Calculated properties

formula, system, functional, remark, result
"aqueous cleavage of the Ga-O bond of Ga(OH)2(H2O)-OSn(OH)3 (a cluster model of an oxide of In, Ga, Zn or Sn, such as IGZO or ITO) by water", "model with 3 extra explicit waters, bond hydrolysis in pure water", LC-ωPBE-D3(BJ)/SMD//B3LYP-D4, "this method missed its lab check; includes the metal's uptake of water; the metal may hold too few waters; forms with a further bridge, which can be much lower, were left out", "relative Gibbs energy of the pre-reactive complex (25 °C, separated reactants as zero) -65.9 kJ mol⁻¹; activation free energy ΔG‡ for breaking the Ga-O bond at 25 °C (referenced to infinitely separated reactants) -35.8 kJ mol⁻¹; Gibbs free energy of the product complex relative to the separated reactants at 25 °C -55.0 kJ mol⁻¹"
"breaking of the In-As bond in a cluster model of InAs, In(OH)2(H2O)-AsH2, on reaction with OH⁻ in the aqueous phase", "reactants plus 6 explicit H2O, etchant conc. 1 M, hydrolysis route", ωB97M-V/C-PCM//B3LYP-D4, this method missed its lab check; includes the metal's uptake of water; the metal may hold too few waters, "relative Gibbs energy of the pre-reactive complex (25 °C, separated reactants as zero) -63.7 kJ mol⁻¹; Gibbs energy of the first transition state relative to the separated reactants, In-As breaks, 25 °C 31.6 kJ mol⁻¹; intermediate Gibbs energy measured from the separated reactants, with the bond broken and no new group other than water on the metal, 25 °C 22.2 kJ mol⁻¹; ΔG of TS2 vs. separated reactants (H transfer, 25 °C) 32.7 kJ mol⁻¹; Gibbs free energy of the product complex relative to the separated reactants at 25 °C -1.4 kJ mol⁻¹"
"breaking of the Ga-N bond in a cluster model of GaN, GaF2(H2O)-NHGa(OH)2(H2O), on reaction with OH⁻ in the aqueous phase", "reactants plus 3 explicit H2O, etchant conc. 1 M, hydrolysis route", r2SCAN-D4/SMD//B3LYP-D4, "this method missed its lab check; includes the metal's uptake of water; the metal may hold too few waters; forms with a further bridge, which can be much lower, were left out", "relative Gibbs energy of the pre-reactive complex (25 °C, separated reactants as zero) -64.6 kJ mol⁻¹; activation free energy ΔG‡ for breaking the Ga-N bond at 25 °C (referenced to infinitely separated reactants) -11.0 kJ mol⁻¹; Gibbs free energy of the product complex relative to the separated reactants at 25 °C -73.4 kJ mol⁻¹"
the aqueous cleavage of the Si-O bond of Si(OH)2-O in the ring Si(OH)2O(SiH2O)4 (a cluster model of SiO2) by water (helped by NH3), "3 further explicit waters, etchant at 1 mol/L, associative path", LC-ωPBE-D3(BJ)/SMD//B3LYP-D4, this method missed its lab check, "relative Gibbs energy of the pre-reactive complex (25 °C, separated reactants as zero) -2.1 kJ mol⁻¹; Gibbs energy of activation for TS1 measured from the separated reactants (Si-O formation and H transfer, 25 °C) 41.8 kJ mol⁻¹; G_rel of the intermediate (adduct, 25 °C, separated reactants as reference) 33.2 kJ mol⁻¹; free energy of the second transition state (Si–O bond breaking) relative to the isolated reactants at 25 °C 57.8 kJ mol⁻¹; Gibbs free energy of the product complex relative to the separated reactants at 25 °C 11.9 kJ mol⁻¹"
aqueous cleavage of the Si-O bond of Si(C(CH3)3)(CH3)2-OSiH3 (a cluster model of a silylated oxide or low-k film) by water, "direct mechanism in pure water, no adduct, 3 extra explicit H2O", r2SCAN-D4/SMD//B3LYP-D4, this method missed its lab check, "relative Gibbs energy of the pre-reactive complex (25 °C, separated reactants as zero) 16.4 kJ mol⁻¹; ΔG‡ relative to separated reactants (Si-O forming, Si-O breaking, 4 H transfers, 25 °C) 151.2 kJ mol⁻¹; Gibbs free energy of the product complex relative to the separated reactants at 25 °C 22.9 kJ mol⁻¹"
aqueous cleavage of the Ge-O bond of Ge(OH)3-OSiH3 (a cluster model of SiGe's oxide) by oxalic acid, "3 additional explicit water molecules, 1 M etchant, associative mechanism", r2SCAN-D4/SMD//B3LYP-D4, this method missed its lab check, "relative Gibbs energy of the pre-reactive complex (25 °C, separated reactants as zero) 21.4 kJ mol⁻¹; free energy of the Ge–O bond-forming transition state TS1 relative to the isolated reactants at 25 °C 36.9 kJ mol⁻¹; Gibbs free energy of the first intermediate (adduct) relative to the separated reactants at 25 °C 29.6 kJ mol⁻¹; ΔG of TS2 vs. separated reactants (H transfer, 25 °C) 28.2 kJ mol⁻¹; ΔG of the second intermediate vs. separated reactants (adduct, 25 °C) 10.7 kJ mol⁻¹; G(TS3) − G(separated reactants) at 25 °C for forming the Ge–O bond with 3 H transfers 37.8 kJ mol⁻¹"
HF/H3PO4 attack on the Si–O bond of Si(NH2)3–OSiH3 (SiON cluster model) in water, "3 additional explicit water molecules, 1 M preassociated etchant, associative pathway", PBE0-D3(BJ)/SMD//B3LYP-D4, this method missed its lab check, "relative Gibbs energy of the pre-reactive complex (25 °C, separated reactants as zero) -17.2 kJ mol⁻¹; Gibbs energy of activation for TS1 measured from the separated reactants (Si-F formation and H transfer, 25 °C) -6.2 kJ mol⁻¹; Gibbs free energy of the first intermediate (adduct) relative to the separated reactants at 25 °C -64.0 kJ mol⁻¹; ΔG of TS2 vs. separated reactants (H transfer, 25 °C) -64.8 kJ mol⁻¹; ΔG of the second intermediate vs. separated reactants (adduct, 25 °C) -83.7 kJ mol⁻¹; Int3 adduct free energy vs. free reactants (25 °C) -61.1 kJ mol⁻¹"
"cleavage of the Si-C bond of SiF3-CH2OH by water in aqueous solution, with SiF3-CH2OH as a cluster model of a low-k film as made or after a plasma", "+3 explicit H2O, pure H2O, associative", r2SCAN-D4/SMD//B3LYP-D4, this method missed its lab check, "relative Gibbs energy of the pre-reactive complex (25 °C, separated reactants as zero) 12.1 kJ mol⁻¹; Gibbs energy of activation for TS1 measured from the separated reactants (Si-O formation and H transfer, 25 °C) 45.9 kJ mol⁻¹; G_rel of the intermediate (adduct, 25 °C, separated reactants as reference) -2.7 kJ mol⁻¹; relative free energy of the second TS (reference: separated reactants), Si–O bond forming and Si–C bond breaking with transfer of H, 25 °C 108.9 kJ mol⁻¹; Gibbs free energy of the product complex relative to the separated reactants at 25 °C -106.1 kJ mol⁻¹"